formula, system, method, change in anion energy upon optimization from the neutral structure to loosely bound fragments [eV]
gaseous AlMe2(PH3), name: dimethyl(phosphine)aluminium, ωB97M-V//ωB97X-D3(BJ), -0.35
gaseous AlMe2(AsH3), name: (arsine)dimethylaluminium, ωB97M-V//ωB97X-D3(BJ), -0.35